Computed values

| Crystal | Symmetry | Case | Method | Remark | Result |
|---|---|---|---|---|---|
| a (110) superlattice of perovskite SrTiO3 and SrSnO3 | - | 1 and 1 cation planes in turn, stress-free, space group P21 | HSE06 on r²SCAN+rVV10 geometries | not checked against measurements | calculated E_gap 4.77 eV |
| orthorhombic rhodium monosilicide (RhSi) | Pnma | Fe_Rh | optB86b-vdW on r²SCAN geometries | - | atomic magnetic moment of iron 1.25 μ_B |
| alpha-aluminium oxide | - | Rhᵢ, charge 0, spin 1/2, about C1 symmetry, nucleus: O with 3 Al at 1.82 to 1.93 Å and 1 Rh at 2.03 Å, 2.03 Å from the atom with the most spin | DD-PBE0 on HSE06 geometries | - | a_iso(¹⁷O) -32.1 MHz; ¹⁷O dipolar hyperfine coupling T (A∥ = a_iso + 2T) -9.53 MHz; eQV_zz/h at the ¹⁷O nucleus -2.70 MHz; net unpaired spin inside the atomic Voronoi polyhedron 0.048 electrons |
| dissociation of adsorbed SiH₃Cl into SiH₃* and Cl* on the Co/Si-terminated (100) surface of CoSi at a Cp precoverage of 1.9 nm⁻² | - | in-plane cell area 1.56 nm² | RPBE//rev-vdW-DF2 | it may split as it lands; the barrier may be too high, as the path starts above the reactants' lowest state | ETS − EIS, with the adsorbed reactant as initial state 0.59 eV |
| Cu-alloyed Al(111), with a top-layer Cu fraction of 0.25 | - | - | RPBE | the added element's arrangement is assumed | WF 3.94 eV |
| splitting of Al(CH₃)Cl* into AlCl* and CH₃* on the NiAl(100) surface with aluminum as the outermost layer | - | - | r²SCAN+rVV10//rev-vdW-DF2 | the same calculation in rev-vdW-DF2 missed its lab check | ETS − EIS, with the adsorbed reactant as initial state 0.46 eV |
| rhombohedral LaAlO3 | R-3c | F on O's site next to a vacancy of La, in its lowest form at each charge | DD-r²SCAN | not checked against measurements | (−/2−) thermodynamic transition level above the valence band edge 1.09 eV |
| amorphous Al2SiO5 | - | one Kr atom | r²SCAN on r²SCAN+rVV10 geometries | not checked against measurements; a learned potential made the glass; in some cells counted from a lower form of the glass | ΔE_sol (free gas → lowest-energy site, negative if exothermic, median over 5 cells) 0.86 eV |